Calculated properties

| compound | symmetry | method | remark | formation energy per atom [eV atom⁻¹] |
|---|---|---|---|---|
| Hf4Zr2C3O2 | C2 | GGA-PBEsol | - | -1.61 |
| MgAl2SeS3 | Cm | GGA-PBEsol | - | -1.11 |
| WPt5Zn4 | P4/mmm | r²SCAN | - | -0.54 |
| La2Co2O5 | C2/c | N12 | doubtful: it includes the strain energy of another functional's geometry | -2.18 |